DFT results

| compound | symmetry | system | method | remark | result | experimental value |
|---|---|---|---|---|---|---|
| rock-salt AgCl | Fm-3m | -1.5% uniaxial strain along [001] | r2SCAN | - | energy relative to the unstrained cell 0.633 meV/atom; uniaxial stress, positive in tension -0.644 GPa | - |
| NbSTe | No. 187 | - | r2SCAN+D3(BJ) | - | volume 22.7 Å³ per atom | - |
| Zr2HfGeO8 | No. 166 | - | MACE-MPA-0 (machine-learned potential) | - | energy of formation -2.93 eV per atom | - |
| MgTe | P63mc | - | PBEsol | - | density 3.784 g/cm³; mean distance to the nearest neighbour 2.786 Å; lattice constant a 4.555 Å; lattice constant c 14.84 Å; mean distance from the Mg site to its 4 nearest neighbours 2.787 Å | MgTe (phase not stated): density = 3.86 g/cm³ (hexagonal) |
| AlSc2InN4 | No. 115 | -2.25% uniaxial strain parallel to [100] | PBE | - | lattice constant c 9.672 Å; density 4.327 g/cm³; mean distance to the nearest neighbour 2.050 Å; shortest distance from Al to its first shell of neighbours 1.952 Å; longest distance from Al to its first shell of neighbours 1.972 Å; mean transverse strain 0.771 % | - |
| Pt4NbBa | No. 216 | - | revTPSS | - | density of states within about 0.2 eV of the Fermi level 1.162 states/eV per atom | - |
| NbNaOH3 | No. 2 | - | PBEsol | doubtful: it includes the strain energy of another functional's geometry | energy of formation -0.62 eV per atom | - |
| TiZr2S6 | No. 164 | - | LDA | - | energy of formation -1.45 eV per atom | - |
| tetragonal TiPbO3 | - | - | PBEsol | doubtful | bulk modulus 81 GPa | bulk modulus = 82.4 GPa (tetragonal perovskite, 298 K, Birch-Murnaghan fit with K0' fixed at 4, high-pressure X-ray diffraction) |
| beta-LiPb | Pm-3m | -1.2% uniaxial strain along [110] | PBEsol | - | density 8.299 g/cm³; mean distance to the nearest neighbour 3.015 Å; shortest distance from Li to its first shell of neighbours 3.015 Å; longest distance from Li to its first shell of neighbours 3.046 Å; mean transverse strain 0.380 % | - |
| InGa2Al3P6 | P31m | - | PBE | - | calculated smallest direct gap 1.574 eV | - |
| FeRuBi2O6 | No. 146 | +3% biaxial (0001) strain at constant perpendicular cell length | PBE | - | net moment 0.60 μB per atom | - |
| YAl3N4 | C2/m | on the lattice of YSc3N4 | PBE | - | mean electron mass 0.16 electron masses | - |
| FePt2Ni9 | P4/mmm | +3% biaxial strain in the (110) plane, other dimensions held | EAM (force field) | - | energy relative to the unstrained cell 25.04 meV/atom; mean in-plane stress, positive in tension 10.79 GPa | - |
| NiCoSi2 | No. 25 | - | PBE | - | net moment 0.08 μB per atom | - |
| SrZnVO4 | I4mm | - | PBE | - | lattice constant a 3.742 Å; lattice constant c 12.61 Å; density 5.040 g/cm³; mean distance to the nearest neighbour 1.930 Å | - |
| GaInCu2O4 | No. 10 | - | GW (G0W0 from PBEsol) | - | calculated smallest direct gap 1.757 eV | - |
| MgBrI | No. 156 | +1.6% uniaxial strain parallel to [11-20] | PET-MAD-S 1.6+D3(BJ) (machine-learned potential) | - | energy relative to the unstrained cell 1.096 meV/atom; uniaxial stress, positive in tension 0.752 GPa | - |
| RhRu | No. 221 | - | PBE | - | density of states within about 0.2 eV of the Fermi level 2.235 states/eV per atom; mean Fermi velocity 2.779 10⁵ m/s; spin polarisation near the Fermi level -8.45 %; largest spin moment on one atom 0.186 μB; energy relative to the CuPt type structure 463.6 meV/atom | - |
| cubic LaAlO3 | Pm-3m | -1% biaxial strain in the (111) plane | PBE | - | lattice constant a 3.800 Å; density 6.472 g/cm³; mean distance to the nearest neighbour 2.055 Å; shortest distance from La to its first shell of neighbours 2.674 Å; longest distance from La to its first shell of neighbours 2.701 Å; strain normal to the (111) plane 0.491 % | unstrained LaAlO3 (cubic, Pm-3m): a = 3.792 Å (cubic cell); unstrained LaAlO3 (pseudocubic perovskite, R-3c): density = 6.51 g/cm³ (single crystal, 298 K) |
| GaInAsSb | Pmm2 | - | MACE-MPA-0 (machine-learned potential) | without LO-TO splitting | top optical phonon 212 cm⁻¹ | - |
| MoTiZr2Si8 | No. 3 | +2% [100] uniaxial strain, lateral dimensions fixed | PBE | - | mean distance to the nearest neighbour 2.585 Å; shortest distance from Si to its first shell of neighbours 2.534 Å; longest distance from Si to its first shell of neighbours 2.970 Å | - |
| SnIn3Ag3Sb | No. 6 | biaxial ε∥ = +1.2%, (010) plane | r2SCAN | doubtful | density of states within about 0.2 eV of the Fermi level 0.354 states/eV per atom | - |
| Cu5Ca | No. 191 | at the lattice parameters of CaZn5 | r2SCAN | - | density of states within about 0.2 eV of the Fermi level 0.403 states/eV per atom | - |
| hcp Y | - | - | PBE | - | lowest optical phonon at the zone centre (negative if imaginary) 88.07 cm⁻¹ | - |
| Cu2ZnSnS4 | I-4 | +4.5% uniaxial strain along [100], other dimensions held | PBE | - | mean distance to the nearest neighbour 2.381 Å; shortest distance from Zn to its first shell of neighbours 2.403 Å; longest distance from Zn to its first shell of neighbours 2.405 Å | - |
| Na6CTe | No. 47 | - | PET-OMAD-S (machine-learned potential) | - | volume 31.7 Å³ per atom | - |
| Nb3Hf3C2N4 | No. 12 | C2/m configuration, 50% heteroatomic pairs | r2SCAN | - | volume 11.4 Å³ per atom | - |
| Co8Nb3Ta | No. 156 | spin polarization neglected | LDA | doubtful: it includes the strain energy of another functional's geometry | energy relative to the ferromagnetic start -0.73 meV per Co atom | - |
| GaScO3 | No. 155 | 4 GPa | LDA | - | calculated band gap 3.68 eV | - |
| PtSeTe | No. 156 | - | LDA | - | volume 21.9 Å³ per atom | - |
| MoS2 | - | two-dimensional (2D) nanosheet, isotropic in-plane strain of +1.5% | PBE | - | ionization potential 5.82 eV | - |